Relaxed structures from a DFT study of these cases:
- an As vacancy with added F near the interface of Al2O3 on cation-terminated In0.5Ga0.5As(001)
- an As vacancy near the interface of Al2O3 on cation-terminated In0.5Ga0.5As(001)

They can include metastable forms and reference structures, such as a clean host or a free molecule. Learned potentials proposed many of the starting structures, and made any amorphous part.

A periodic cell (Al58As47FGa28H2In28O98), relaxed in r2SCAN:
262
Lattice="11.849 0 0 0 11.7451 0 0.4268 0.5867 31.418" pbc="T T T"
In 6.517 5.646 0.018
In 0.471 0.134 0.055
Ga 9.094 3.155 0.104
O 7.876 10.603 0.136
Ga 2.663 3.336 0.257
In 11.437 6.605 0.272
In 6.137 0.07 0.473
Ga 2.902 9.178 0.842
Ga 8.976 9.282 0.855
As 4.387 4.751 1.538
As 7.655 1.822 1.67
As 10.258 4.721 1.672
As 1.682 1.679 1.834
As 1.55 7.477 1.835
As 7.532 7.476 1.756
As 10.554 10.787 1.889
As 4.419 10.627 2.008
In 0.044 3.22 3.141
In 5.926 3.269 3.1
Ga 9.025 0.366 3.24
Ga 3.101 6.089 3.212
Ga 8.881 6.079 3.259
In 5.994 8.964 3.301
In 0.079 9.118 3.331
Ga 3.005 0.344 3.405
As 7.636 10.537 4.643
As 4.462 1.788 4.737
As 10.311 1.834 4.739
As 1.684 4.635 4.658
As 7.525 4.629 4.715
As 10.296 7.571 4.696
As 4.337 7.59 4.759
As 1.687 10.543 4.813
In 6.034 0.231 6.164
In 11.889 0.301 6.194
Ga 3.032 3.202 6.18
Ga 8.92 3.221 6.213
In 0.085 6.122 6.153
In 5.976 6.127 6.202
Ga 8.951 9.066 6.16
Ga 3.023 9.072 6.26
As 10.304 10.534 7.642
As 1.671 1.739 7.666
As 7.588 1.718 7.675
As 4.376 4.655 7.663
As 10.316 4.673 7.657
As 1.646 7.589 7.681
As 7.58 7.617 7.656
As 4.417 10.542 7.677
Ga 8.959 0.246 9.133
Ga 3.029 0.254 9.138
In 5.97 3.183 9.136
In 11.906 3.195 9.143
Ga 3.013 6.103 9.128
Ga 8.951 6.14 9.121
In 11.882 9.069 9.137
In 5.97 9.046 9.165
As 4.372 1.734 10.627
As 10.33 1.706 10.619
As 1.653 4.668 10.621
As 7.56 4.681 10.591
As 4.375 7.527 10.614
As 10.338 7.552 10.616
As 1.645 10.529 10.602
As 7.586 10.526 10.594
Ga 8.947 3.22 12.027
Ga 2.944 8.953 12.037
Ga 8.939 9.021 12.024
In 6.022 0.287 12.064
In 11.958 0.275 12.128
Ga 3.016 3.218 12.096
In 5.955 6.084 12.155
In 11.953 6.123 12.155
As 4.343 10.47 13.348
As 7.601 1.803 13.526
As 7.626 7.55 13.542
As 10.33 10.456 13.461
As 1.669 1.818 13.641
As 10.3 4.643 13.559
As 4.32 4.633 13.664
As 1.658 7.566 13.697
In 5.954 9.088 14.827
Ga 3.015 11.865 14.839
Ga 9.008 11.988 14.834
In 11.682 3.065 15.111
In 5.98 3.205 15.096
Ga 9.034 6.141 15.1
In 11.686 8.908 15.099
Ga 2.988 6.043 15.262
As 7.587 10.581 16.166
As 4.677 1.229 16.293
As 1.56 10.536 16.272
As 4.554 7.582 16.392
As 10.313 1.415 16.571
As 7.691 4.541 16.557
F 0.295 4.327 16.72
As 10.421 7.333 16.769
Ga 2.908 8.945 17.527
Ga 8.836 9.02 17.497
In 1.839 5.563 17.751
In 6.467 6.47 17.782
Ga 8.934 2.833 18.011
In 0.436 0.343 18.057
O 1.559 7.698 18.112
In 6.471 11.928 18.093
Ga 3.482 1.877 18.172
O 7.387 8.198 18.436
O 1.673 2.009 18.577
O 7.901 1.505 18.942
O 4.43 3.246 18.995
H 9.718 3.682 19.036
O 3.226 9.959 18.955
O 8.759 10.224 19.08
O 3.451 5.936 19.412
O 4.101 0.809 19.631
O 0.936 4.647 19.575
Al 0.865 8.23 19.602
O 5.913 10.507 19.708
Al 4.692 4.764 19.765
O 6.124 5.821 19.781
O 11.306 9.24 19.771
Al 7.284 9.362 19.777
Al 1.243 2.958 20.008
O 11.699 11.689 20.005
Al 10.176 10.67 20.117
Al 4.123 10.83 20.104
O 11.817 7.041 20.602
Al 4.438 2.257 20.717
Al 8.044 1.473 20.759
O 11.552 2.532 20.76
O 2.239 8.269 20.78
O 6.31 2.176 20.945
Al 3.155 6.803 20.899
O 9.625 0.547 21.103
O 2.654 2.939 21.099
Al 0.515 5.489 21.071
O 7.189 8.262 21.208
Al 6.243 6.725 21.333
O 4.821 4.034 21.397
Al 10.912 8.409 21.414
O 8.6 3.116 21.485
O 9.532 9.649 21.466
Al 11.483 0.862 21.617
O 3.249 10.589 21.737
Al 10.347 3.288 21.875
Al 6.778 3.692 21.926
O 2.166 5.647 21.869
O 4.58 6.942 21.907
O 7.411 11.921 21.947
O 11.004 4.93 22.095
O 4.366 1.124 22.213
O 6.981 5.461 22.343
Al 2.166 9.234 22.292
O 1.305 0.927 22.374
Al 3.084 4.117 22.427
O 9.841 7.426 22.473
Al 8.444 8.613 22.538
O 0.347 9.115 22.473
Al 6.051 1.068 22.649
Al 9.034 11.496 22.807
Al 2.894 12.024 22.849
O 10.902 11.48 23.031
O 11.066 2.346 23.198
O 6.568 2.709 23.378
Al 10.336 6.018 23.392
O 2.866 8.109 23.523
O 1.635 3.782 23.59
O 4.177 4.792 23.675
O 8.563 9.998 23.719
Al 1.11 2.077 23.766
Al 3.813 6.592 23.775
Al 11.872 10.279 23.799
O 8.888 1.2 23.939
O 7.592 7.72 23.859
Al 7.357 6.004 24.017
O 1.865 10.394 23.984
O 9.016 5.191 24.195
O 2.838 1.308 24.348
O 6.236 0.472 24.403
O 11.767 6.376 24.386
Al 7.389 1.795 24.618
Al 1.201 5.135 24.712
O 5.268 6.838 24.723
Al 10.363 1.705 24.87
Al 2.435 9.003 24.998
Al 8.188 8.964 25.131
O 12.136 1.478 25.206
Al 5.08 4.71 25.217
O 6.85 4.831 25.229
O 2.642 5.986 25.219
O 11.061 9.591 25.203
O 6.377 9.571 25.413
O 9.489 7.606 25.559
Al 8.59 4.169 25.693
Al 11.421 7.797 25.662
O 10.285 3.386 25.753
Al 3.729 1.501 25.874
O 4.663 3.071 25.943
Al 5.416 8.179 25.885
Al 6.112 11.248 25.881
O 7.873 2.558 26.076
O 1.276 8.348 26.131
O 3.745 8.802 26.139
O 9.784 0.529 26.263
O 1.066 4.338 26.295
O 4.606 11.846 26.547
O 8.623 9.738 26.708
Al 10.32 10.535 26.681
Al 0.771 1.083 26.825
O 4.561 5.397 26.883
Al 2.65 5.147 26.999
O 11.179 6.603 27.026
O 12.126 11.207 27.041
O 2.425 1.53 27.114
Al 11.45 3.699 27.08
Al 9.413 6.683 27.055
O 6.614 7.495 27.063
O 8.776 5.064 27.241
O 6.978 12.089 27.221
Al 8.5 1.301 27.367
Al 2.623 8.15 27.531
Al 4.887 3.699 27.712
O 11.578 2.101 27.853
O 1.949 6.506 27.945
Al 7.663 8.863 28.04
Al 5.633 6.36 28.103
O 3.134 3.855 28.192
O 10.852 9.479 28.201
O 4.201 7.618 28.333
O 6.309 4.64 28.439
Al 12.145 6.246 28.43
O 6.093 9.731 28.445
Al 5.44 12.156 28.364
O 4.937 2.137 28.464
O 8.86 2.694 28.531
O 8.893 7.484 28.471
O 1.989 9.567 28.643
Al 0.388 10.453 28.603
Al 8.051 4.243 28.708
O 11.783 4.533 28.674
Al 3.103 1.999 28.753
O 9.255 12.078 28.824
O 3.735 11.942 29.15
Al 10.572 1.456 29.216
Al 5.203 8.588 29.411
Al 10.023 8.502 29.46
O 8.469 9.528 29.521
O 6.172 7.121 29.738
O 11.469 7.215 29.67
Al 3.041 10.503 29.744
O 11.771 11.809 29.702
Al 8.09 11.184 29.791
O 6.535 12.059 29.84
O 1.737 2.172 29.908
Al 0.651 3.573 30.021
O 8.332 4.765 30.43
O 10.906 2.712 30.564
O 4.179 9.393 30.565
H 4.123 3.281 30.693
O 1.496 4.687 31.075
O 10.463 8.814 31.189
O 2.135 10.789 31.224

A periodic cell (Al58As47FGa28H2In28O98, charge +1, net moment 1 μB), relaxed in r2SCAN:
262
Lattice="11.849 0 0 0 11.7451 0 0.4268 0.5867 31.418" pbc="T T T"
In 6.526 5.642 0.016
In 0.479 0.121 0.061
Ga 9.097 3.147 0.101
O 7.883 10.603 0.148
Ga 2.671 3.325 0.245
In 11.443 6.604 0.274
In 6.138 0.067 0.475
Ga 2.91 9.167 0.846
Ga 8.984 9.281 0.857
As 4.395 4.746 1.517
As 7.66 1.819 1.661
As 10.265 4.716 1.663
As 7.542 7.47 1.745
As 1.698 1.671 1.827
As 1.558 7.467 1.829
As 10.564 10.786 1.883
As 4.424 10.622 2.005
In 0.058 3.217 3.113
In 5.933 3.27 3.075
Ga 9.034 0.369 3.218
Ga 3.114 6.081 3.184
Ga 8.89 6.074 3.241
In 6.004 8.958 3.279
In 0.091 9.114 3.311
Ga 3.016 0.342 3.394
As 1.701 4.631 4.627
As 7.651 10.534 4.611
As 4.476 1.792 4.714
As 10.323 1.838 4.711
As 7.533 4.625 4.693
As 4.344 7.583 4.73
As 10.307 7.57 4.671
As 1.696 10.539 4.794
In 6.054 0.234 6.117
Ga 3.048 3.208 6.142
In 0.105 6.119 6.104
Ga 8.966 9.07 6.12
In 11.896 0.303 6.152
Ga 8.934 3.222 6.176
In 5.983 6.126 6.164
Ga 3.036 9.065 6.221
As 1.681 1.747 7.617
As 7.611 1.711 7.635
As 4.394 4.653 7.636
As 10.336 4.679 7.61
As 1.658 7.582 7.643
As 7.589 7.622 7.606
As 4.439 10.538 7.62
As 10.311 10.542 7.607
Ga 3.053 0.26 9.044
Ga 8.968 6.153 9.046
Ga 8.971 0.249 9.099
In 6 3.177 9.082
In 11.911 3.191 9.087
Ga 3.03 6.108 9.08
In 5.998 9.063 9.109
In 11.892 9.069 9.073
As 4.417 1.688 10.549
As 7.615 4.674 10.519
As 1.664 10.555 10.505
As 10.344 1.709 10.586
As 1.661 4.663 10.563
As 4.401 7.547 10.553
As 10.307 7.592 10.554
As 7.596 10.535 10.573
Ga 2.988 9.034 11.916
Ga 3.044 3.166 11.954
Ga 8.967 3.219 11.993
In 6.035 6.109 12.03
In 11.919 6.142 12.023
Ga 8.938 9.048 12.017
In 11.964 0.244 12.055
In 6.042 0.279 12.057
As 4.425 4.566 13.448
As 4.367 10.453 13.358
As 1.743 1.751 13.524
As 7.608 1.826 13.511
As 10.316 4.69 13.511
As 7.624 7.552 13.533
As 1.586 7.702 13.485
As 10.342 10.482 13.46
Ga 2.982 6.093 14.659
Ga 9.048 0.312 14.827
Ga 3.04 11.849 14.845
In 11.896 3.174 14.906
In 5.905 9.006 14.867
In 5.975 3.214 15.085
Ga 9.029 6.146 15.074
In 11.693 8.94 15.107
F 1.626 4.884 15.401
As 7.598 10.592 16.143
As 4.662 1.263 16.313
As 4.354 7.375 16.346
As 1.554 10.567 16.308
As 10.415 1.63 16.512
As 7.675 4.568 16.541
As 10.422 7.322 16.744
Ga 2.883 8.932 17.52
Ga 8.816 9.008 17.493
In 6.41 6.465 17.777
Ga 8.928 2.892 18.026
In 0.388 0.417 18.058
In 1.839 5.607 18.079
In 6.493 11.944 18.089
Ga 3.458 1.91 18.2
O 1.53 7.719 18.167
O 7.304 8.226 18.386
O 1.646 2.062 18.612
O 7.94 1.521 18.931
O 3.376 9.872 18.938
O 4.408 3.275 19.022
H 9.69 3.764 19.05
O 8.762 10.188 19.074
O 3.442 5.959 19.52
O 4.063 0.819 19.64
O 0.866 4.627 19.739
Al 0.859 8.249 19.673
O 5.947 10.563 19.726
Al 4.693 4.771 19.825
O 6.11 5.837 19.79
O 11.293 9.235 19.808
Al 7.268 9.362 19.771
O 11.686 11.69 19.994
Al 1.223 2.934 20.102
Al 10.163 10.663 20.13
Al 4.141 10.836 20.109
Al 4.441 2.258 20.74
O 11.829 7.046 20.667
Al 8.043 1.474 20.767
O 11.514 2.511 20.798
O 2.244 8.297 20.819
O 6.314 2.185 20.934
Al 3.156 6.841 21.007
O 9.614 0.53 21.105
O 2.658 2.94 21.146
Al 0.497 5.509 21.217
O 7.19 8.26 21.196
O 4.821 4.029 21.437
Al 6.253 6.726 21.357
O 8.597 3.11 21.507
Al 10.897 8.416 21.458
O 9.515 9.652 21.482
Al 11.463 0.847 21.635
O 3.242 10.604 21.735
Al 10.332 3.287 21.929
Al 6.786 3.685 21.952
O 2.171 5.669 21.956
O 4.604 6.946 21.958
O 7.406 11.925 21.955
O 4.373 1.122 22.22
O 10.97 4.932 22.179
Al 2.163 9.26 22.337
O 1.293 0.928 22.379
O 6.976 5.456 22.365
Al 3.084 4.111 22.479
O 9.827 7.433 22.501
O 0.342 9.122 22.5
Al 8.428 8.616 22.552
Al 6.051 1.054 22.673
Al 9.023 11.489 22.821
Al 2.892 12.038 22.85
O 10.893 11.471 23.037
O 11.059 2.337 23.234
O 6.564 2.692 23.392
Al 10.291 6.041 23.462
O 2.872 8.11 23.543
O 1.618 3.779 23.613
O 4.177 4.779 23.719
O 8.553 9.998 23.734
Al 1.093 2.07 23.788
Al 3.81 6.583 23.837
Al 11.865 10.284 23.827
O 7.58 7.721 23.865
O 8.883 1.192 23.953
O 1.867 10.392 23.997
Al 7.291 6.014 24.06
O 8.974 5.2 24.237
O 6.233 0.458 24.417
O 2.832 1.308 24.354
O 11.76 6.384 24.408
Al 7.386 1.78 24.639
Al 1.187 5.137 24.738
O 5.293 6.837 24.737
Al 10.353 1.698 24.9
Al 2.435 9.002 25.021
Al 8.183 8.959 25.145
O 12.129 1.456 25.225
O 2.632 5.989 25.24
O 11.053 9.591 25.222
Al 5.074 4.648 25.25
O 6.828 4.802 25.256
O 6.377 9.562 25.426
O 9.488 7.597 25.562
Al 8.573 4.161 25.715
Al 11.42 7.802 25.687
O 10.277 3.382 25.77
Al 3.718 1.472 25.891
Al 5.419 8.175 25.909
Al 6.108 11.235 25.897
O 4.659 3.03 25.971
O 7.868 2.545 26.092
O 1.273 8.348 26.149
O 3.745 8.787 26.155
O 9.775 0.522 26.281
O 1.061 4.329 26.314
O 4.596 11.821 26.558
O 8.619 9.727 26.723
Al 10.311 10.53 26.704
Al 0.764 1.069 26.846
O 4.552 5.37 26.893
Al 2.644 5.13 27.025
O 11.173 6.596 27.038
O 2.418 1.511 27.129
Al 11.442 3.689 27.098
Al 9.405 6.674 27.063
O 6.618 7.477 27.073
O 12.119 11.194 27.057
O 6.971 12.08 27.233
O 8.765 5.058 27.258
Al 8.491 1.293 27.388
Al 2.621 8.134 27.547
Al 4.88 3.678 27.742
O 11.571 2.091 27.868
O 1.943 6.493 27.961
Al 5.632 6.343 28.111
Al 7.659 8.849 28.054
O 3.126 3.835 28.211
O 10.846 9.466 28.212
O 4.201 7.596 28.339
Al 12.137 6.234 28.442
O 6.084 9.717 28.442
Al 5.435 12.134 28.379
O 4.933 2.115 28.487
O 8.843 2.684 28.549
O 6.299 4.626 28.457
O 8.89 7.475 28.48
Al 12.234 10.434 28.616
Al 8.043 4.234 28.723
O 11.775 4.523 28.688
O 1.984 9.547 28.656
Al 3.099 1.975 28.769
O 9.255 12.065 28.835
Al 10.577 1.434 29.234
O 3.729 11.922 29.159
Al 5.202 8.573 29.415
Al 10.018 8.491 29.47
O 8.461 9.514 29.537
O 6.178 7.114 29.738
O 11.462 7.206 29.678
O 11.771 11.792 29.714
Al 3.037 10.484 29.752
Al 8.092 11.172 29.805
O 6.533 12.037 29.849
O 1.732 2.155 29.92
Al 0.65 3.56 30.029
O 8.334 4.763 30.438
O 10.906 2.699 30.573
O 4.18 9.376 30.57
H 4.133 3.265 30.688
O 1.501 4.674 31.078
O 10.473 8.815 31.194
O 2.135 10.772 31.234

A periodic cell (Al58As47FGa28H2In28O98, charge +2), relaxed in r2SCAN:
262
Lattice="11.849 0 0 0 11.7451 0 0.4268 0.5867 31.418" pbc="T T T"
In 6.543 5.642 0.015
In 0.481 0.12 0.052
Ga 9.112 3.146 0.103
O 7.902 10.608 0.135
Ga 2.67 3.329 0.238
In 11.451 6.616 0.273
In 6.156 0.072 0.46
Ga 2.93 9.177 0.854
Ga 9.001 9.29 0.853
As 4.401 4.76 1.521
As 7.668 1.825 1.665
As 10.276 4.728 1.666
As 7.556 7.483 1.748
As 1.7 1.681 1.828
As 1.568 7.481 1.836
As 10.573 10.8 1.889
As 4.442 10.643 2.006
In 0.074 3.239 3.115
In 5.946 3.288 3.072
Ga 9.046 0.387 3.223
Ga 3.132 6.105 3.189
Ga 8.907 6.092 3.241
In 6.024 8.981 3.277
In 0.109 9.135 3.312
Ga 3.033 0.368 3.39
As 1.712 4.661 4.639
As 7.661 10.56 4.627
As 4.487 1.82 4.722
As 10.332 1.865 4.719
As 7.544 4.648 4.697
As 4.359 7.619 4.74
As 10.32 7.597 4.679
As 1.711 10.569 4.796
In 6.068 0.271 6.124
In 11.914 0.335 6.149
Ga 3.063 3.244 6.145
In 0.123 6.159 6.111
Ga 8.986 9.101 6.125
Ga 8.944 3.253 6.181
In 6.004 6.162 6.159
Ga 3.055 9.11 6.226
As 1.693 1.785 7.625
As 4.409 4.699 7.641
As 10.347 4.718 7.619
As 7.609 7.654 7.619
As 4.447 10.592 7.645
As 10.329 10.58 7.618
As 7.618 1.751 7.659
As 1.672 7.636 7.658
Ga 3.064 0.324 9.066
Ga 8.992 0.288 9.102
In 6.006 3.23 9.094
In 11.922 3.23 9.084
Ga 3.051 6.162 9.073
Ga 8.99 6.194 9.057
In 6.02 9.11 9.1
In 11.915 9.128 9.092
As 7.639 4.713 10.544
As 1.66 10.642 10.547
As 4.404 1.778 10.59
As 10.36 1.755 10.602
As 1.669 4.724 10.556
As 4.424 7.598 10.561
As 10.341 7.63 10.576
As 7.617 10.574 10.582
Ga 3.021 9.114 11.891
In 6.06 0.346 12.026
Ga 3.009 3.26 11.987
Ga 8.993 3.256 12.011
In 6.07 6.17 12.033
In 11.935 6.16 12.041
Ga 8.967 9.085 12.011
In 11.985 0.358 12.12
As 4.394 10.528 13.338
As 7.616 1.867 13.517
As 4.429 4.65 13.506
As 1.623 7.743 13.491
As 10.343 10.534 13.47
As 1.697 1.935 13.629
As 10.364 4.694 13.558
As 7.654 7.611 13.562
Ga 3.329 6.471 14.612
Ga 9.032 0.345 14.838
Ga 3.066 11.979 14.763
In 5.974 9.14 14.858
Ga 8.985 6.086 15.04
In 5.992 3.249 15.093
In 11.775 9.048 15.076
In 11.83 3.276 15.196
As 1.58 10.715 16.239
As 7.597 10.673 16.202
As 4.65 1.319 16.302
As 4.503 7.567 16.425
As 10.342 1.599 16.555
As 7.673 4.584 16.572
F 0.687 4.802 16.596
As 10.348 7.445 16.663
Ga 2.826 9.005 17.385
Ga 8.771 9.096 17.57
In 6.438 6.448 17.863
In 0.357 0.46 18.065
Ga 8.893 2.869 18.066
O 1.494 7.885 18.123
In 6.38 11.99 18.141
Ga 3.414 1.973 18.172
In 0.26 6.186 18.291
O 7.313 8.232 18.42
O 1.608 2.105 18.559
O 7.894 1.512 18.951
O 4.449 3.237 19.018
H 9.658 3.779 19.059
O 2.782 9.951 19.056
O 8.708 10.231 19.132
O 3.441 5.974 19.484
O 4.016 0.786 19.576
Al 1.31 8.889 19.568
O 5.721 10.42 19.636
O 0.725 4.665 19.666
Al 4.622 4.776 19.801
O 6.111 5.793 19.82
O 11.474 9.335 19.788
Al 7.188 9.364 19.808
Al 1.17 2.996 20.034
O 11.67 11.764 19.996
Al 3.955 10.822 20.101
Al 10.189 10.673 20.157
O 11.754 6.968 20.431
Al 4.411 2.248 20.712
Al 8.021 1.462 20.788
O 11.49 2.538 20.786
O 6.282 2.148 20.935
O 2.256 8.257 20.915
Al 3.129 6.77 20.961
O 9.591 0.51 21.127
O 2.61 2.964 21.078
Al 0.458 5.522 21.207
O 7.161 8.247 21.206
Al 10.988 8.347 21.328
O 4.787 4.003 21.422
Al 6.212 6.707 21.387
O 9.579 9.538 21.39
O 8.569 3.097 21.504
Al 11.447 0.89 21.673
O 3.174 10.582 21.744
Al 10.307 3.296 21.932
Al 6.728 3.674 21.947
O 2.116 5.64 21.936
O 7.37 11.879 21.931
O 4.557 6.913 21.977
O 4.331 1.095 22.181
O 10.97 4.921 22.204
O 1.285 0.932 22.387
O 6.942 5.432 22.377
Al 2.164 9.207 22.426
Al 3.057 4.098 22.457
O 9.898 7.392 22.453
Al 8.499 8.56 22.507
O 0.347 9.049 22.491
Al 6.014 1.028 22.657
Al 9.005 11.494 22.835
Al 2.864 12.023 22.86
O 10.884 11.433 23.018
O 11.035 2.29 23.205
O 6.524 2.663 23.379
Al 10.291 6.038 23.488
O 1.617 3.755 23.614
O 2.891 8.093 23.614
O 4.163 4.755 23.708
O 8.586 9.959 23.677
Al 1.098 2.055 23.803
Al 3.829 6.564 23.832
O 7.624 7.689 23.828
Al 11.832 10.221 23.802
O 8.854 1.18 23.95
O 1.839 10.352 24.012
Al 7.276 5.996 24.066
O 8.965 5.178 24.234
O 2.829 1.279 24.361
O 11.773 6.365 24.424
O 6.21 12.174 24.4
Al 7.348 1.767 24.637
Al 1.197 5.118 24.744
O 5.323 6.816 24.722
Al 10.337 1.679 24.901
Al 8.2 8.934 25.108
Al 2.434 8.992 25.076
O 12.115 1.451 25.225
Al 5.062 4.614 25.244
O 6.819 4.766 25.249
O 11.052 9.556 25.223
O 2.646 5.958 25.252
O 6.386 9.533 25.395
O 9.497 7.561 25.547
Al 8.564 4.139 25.71
Al 11.43 7.774 25.701
O 10.27 3.361 25.761
Al 3.716 1.444 25.898
Al 5.426 8.153 25.903
Al 6.103 11.201 25.885
O 4.658 3 25.967
O 7.861 2.521 26.088
O 1.274 8.327 26.19
O 3.757 8.762 26.192
O 9.77 0.496 26.265
O 1.06 4.304 26.315
O 4.592 11.785 26.551
O 8.619 9.698 26.698
Al 10.311 10.506 26.7
Al 0.756 1.052 26.844
O 4.559 5.346 26.893
Al 2.646 5.106 27.03
O 11.171 6.57 27.046
O 2.412 1.486 27.128
Al 11.436 3.672 27.092
Al 9.404 6.649 27.057
O 6.61 7.456 27.074
O 12.116 11.174 27.055
O 6.968 12.052 27.215
O 8.762 5.033 27.255
Al 8.487 1.266 27.377
Al 2.624 8.102 27.583
Al 4.886 3.654 27.742
O 11.564 2.074 27.865
O 1.942 6.461 27.977
Al 7.656 8.829 28.039
Al 5.631 6.322 28.12
O 3.132 3.809 28.212
O 10.841 9.451 28.21
O 4.197 7.56 28.377
O 6.076 9.701 28.426
Al 5.434 12.101 28.37
O 4.936 2.086 28.478
O 8.85 2.657 28.55
O 6.301 4.604 28.467
Al 12.133 6.211 28.451
O 8.89 7.459 28.469
Al 12.228 10.421 28.619
Al 8.047 4.212 28.724
O 11.768 4.5 28.688
O 1.978 9.526 28.677
Al 3.101 1.953 28.765
O 9.256 12.038 28.816
Al 10.561 1.428 29.228
O 3.728 11.902 29.155
Al 5.208 8.56 29.421
Al 10.013 8.475 29.465
O 8.451 9.493 29.53
O 6.2 7.108 29.739
O 11.453 7.187 29.682
O 11.765 11.783 29.714
Al 3.036 10.469 29.76
Al 8.096 11.153 29.794
O 6.537 12.016 29.84
O 1.74 2.143 29.925
Al 0.651 3.546 30.026
O 8.345 4.751 30.438
O 10.907 2.687 30.577
O 4.191 9.373 30.579
H 4.149 3.288 30.689
O 1.497 4.667 31.073
O 10.481 8.821 31.185
O 2.147 10.776 31.247
